Computed values

Crystal	System	Functional	Remark	E_ads − E_ads(clean surface), positive if weaker [eV]
adsorbed IrCl3 on Ir(111) with preadsorbed Cl at 7.8 atoms/nm²	cell cross-section 1.03 nm^2	rev-vdW-DF2	this method missed its lab check on clean surfaces; the layer rearranges into a higher form than its reference, and a lower one may exist; an adsorbed state may be short-lived; it may split as it lands; the search may have missed a lower arrangement of the layer	2.25